We ran RPBE on NiAl in Pm-3m (under a constant hydrostatic tension of 2 GPa, in shear on (110) along [001], other stresses relaxed, stress and strain counted from the hydrostatic state) (remark: past the first instability in r2SCAN) and found that its true (Cauchy) shear stress when sheared by 21% is 13.8 GPa, its true (Cauchy) shear stress when sheared by 24.5% is 13.9 GPa and its true (Cauchy) shear stress when sheared by 28% is 13.5 GPa.